orthorhombic ordered Mg0.2Cd0.4Zn0.4S in Imm2, under biaxial strain of -0.5% in the (001) plane / HSE06 / calculated band gap 2.75 eV
trigonal WHfNbO6 in P312, constrained to the WHfTiO6 lattice / r2SCAN / DOS within ~0.2 eV of E_F 0.775 states/eV per atom
tetragonal AsTaO4 in I41/a / r2SCAN / wavenumber of the lowest-lying optical phonon at the Brillouin zone centre (negative if imaginary) -183.9 cm-1 / orientationally averaged electronic relative permittivity ε_r,∞ 7.467 / polarization-averaged long-wavelength refractive index 2.733 / double refraction (n_e − n_o) -0.316
KNa2Au3BiSb in R3m / LDA / G_Hill 17.46 GPa / polycrystalline Young's modulus (Hill) 44.96 GPa / elastic constant C11 62.62 GPa / elastic constant C12 33.19 GPa / elastic constant C13 20.92 GPa / elastic constant C33 48.57 GPa
orthorhombic PbClI in Pnma / HLE17 / calculated band gap 3.31 eV
monoclinic ordered InP0.2As0.4Sb0.4 in C2/m / r2SCAN+SOC / DOS within ~0.2 eV of E_F 0.454 states/eV per atom
orthorhombic La3YAs4 in Cmmm / HSE06 / elastic Debye temperature θ_D 306.4 K
tetragonal Ag2HgSiSe4 in I-42m, [110], [001] shear strain component = +2.25% / PET-MAD-S 1.6 (machine-learned potential) / elastic strain energy 0.884 meV/atom / shearing stress 0.436 GPa